Task: estimate the MACE-MPA-0 (machine-learned potential) result for tetragonal GaMnV (I4mm) (remark: without LO-TO splitting).
Answer: highest zone-center phonon 273 cm-1

Task: estimate the PET-OMat-S (machine-learned potential) result for orthorhombic Ag4Au5Pd (Cmmm) (remark: without LO-TO splitting).
Answer: highest zone-center phonon 160 cm-1

Task: estimate the PET-OMat-S (machine-learned potential) result for tetragonal AgAl3Ba2Cd4 (P-4m2) (remark: without LO-TO splitting).
Answer: highest zone-center phonon 223 cm-1

Q: What does GGA-PBEsol give for trigonal Cl6CsInZn (P312) (remark: without LO-TO splitting)?
A: The highest zone-center phonon is 272 cm-1.